orthorhombic AgNCO (Cmcm), +1.6% biaxial strain in the (010) plane | MACE-MPA-0+D3(BJ) (machine-learned potential) (remark: without LO-TO splitting) | highest zone-center phonon 2031 cm-1
trigonal SrMgAg₂Zn₂ (P3̄m1) | HSE06 (remark: without LO-TO splitting) | highest zone-center phonon 202 cm-1
Te2O3F2 (P-1), -1% biaxial strain in the (001) plane | r²SCAN+D3(BJ) (remark: without LO-TO splitting) | highest zone-center phonon 735 cm-1
SnTiTe4 (P2/m), at 1.5 GPa | rVV10 (remark: without LO-TO splitting) | highest zone-center phonon 232 cm-1
BaCd2AgSi (I4mm) | PBEsol (remark: without LO-TO splitting) | highest zone-center phonon 271 cm-1
PtSbTe (Pmn21) | PBEsol (remark: without LO-TO splitting) | highest zone-center phonon 189 cm-1
tetragonal SrNiAlGe₂ (I4mm) | MACE-MPA-0 (machine-learned potential) (remark: without LO-TO splitting) | highest zone-center phonon 294 cm-1
monoclinic ScAlCl₆ (C2), on the lattice of YAlCl6 | r²SCAN+D3(BJ) (remark: without LO-TO splitting) | highest zone-center phonon 374 cm-1
ZrMoGe2Sb2 (P4mm) | PBEsol (remark: without LO-TO splitting) | highest zone-center phonon 249 cm-1
K2InTlI6 (R3) | PET-OMat-S (machine-learned potential) (remark: without LO-TO splitting) | highest zone-center phonon 116 cm-1
rhombohedral Sr₂PtAl (R3m) | HISS (remark: without LO-TO splitting) | highest zone-center phonon 288 cm-1
RhSn2 (I4/mcm), +2% biaxial strain in the (001) plane, other dimensions held | r2SCAN (remark: without LO-TO splitting) | highest zone-center phonon 215 cm-1
rhombohedral MgHg₃S₂Te₂ (R3m) | r2SCAN (remark: without LO-TO splitting) | highest zone-center phonon 276 cm-1
trigonal In₂Ga₂PSb₃ (P3m1) | PBEsol (remark: without LO-TO splitting) | highest zone-center phonon 324 cm-1
Y2PtAu (Fm-3m) | PBEsol (remark: without LO-TO splitting) | highest zone-center phonon 173 cm-1
W2MoPt (P4/mmm) | r2SCAN (remark: without LO-TO splitting) | highest zone-center phonon 222 cm-1
trigonal MgHgS₂ (P3m1), +0.75% uniaxial strain along [1-100] | HSE06 (remark: without LO-TO splitting) | highest zone-center phonon 359 cm-1
In2Ga6Se7S (P3m1), +1% biaxial strain in the (0001) plane, other dimensions held | PET-MAD-S 1.6+D3(BJ) (machine-learned potential) (remark: without LO-TO splitting) | highest zone-center phonon 316 cm-1
rhombohedral Ta₂Nb₃W (R3̄m) | HSE06 (remark: without LO-TO splitting) | highest zone-center phonon 363 cm-1
MnP-type palladium monosilicide (Pnma), -3.6% biaxial strain in the (100) plane | r2SCAN (remark: without LO-TO splitting) | highest zone-center phonon 394 cm-1
NbMoSeTe3 (P3m1) | rVV10 (remark: without LO-TO splitting) | highest zone-center phonon 265 cm-1
SnPb2O4 (P1), +1.5% biaxial strain in the (001) plane | rVV10 (remark: without LO-TO splitting) | highest zone-center phonon 602 cm-1
Fe4Co5 (I4/mmm) | PBEsol (remark: without LO-TO splitting) | highest zone-center phonon 284 cm-1
Mo2Si (I4/mcm), +3.6% shear strain between [100] and [001] | PBEsol (remark: without LO-TO splitting) | highest zone-center phonon 485 cm-1
tetragonal BaSb₂O₆ (barium antimonate) (P4/mmm) | r2SCAN (remark: without LO-TO splitting) | highest zone-center phonon 921 cm-1
trigonal ZrMn₂S₆ (P3̄m1) | r²SCAN+rVV10 (remark: without LO-TO splitting) | highest zone-center phonon 381 cm-1
monoclinic Nb₃VS₁₀ (Pm) | r²SCAN+D3(BJ) (remark: without LO-TO splitting) | highest zone-center phonon 538 cm-1
Ba4N2FI (R-3m) | r2SCAN (remark: without LO-TO splitting) | highest zone-center phonon 409 cm-1
cubic GeP₂ (germanium diphosphide) (Pa3̄), at 16 GPa | r2SCAN (remark: without LO-TO splitting) | highest zone-center phonon 535 cm-1
tetragonal Sr₂SnO₃F₂ (P4/nmm) | SevenNet-l3i5 (machine-learned potential) (remark: without LO-TO splitting) | highest zone-center phonon 653 cm-1
tetragonal Bi₃O₄Br (P4/mmm) | PBEsol+D3 (remark: without LO-TO splitting) | highest zone-center phonon 493 cm-1
orthorhombic In₃Al₂P₅ (Imm2) | GFN1-xTB (tight binding) (remark: without LO-TO splitting) | highest zone-center phonon 400 cm-1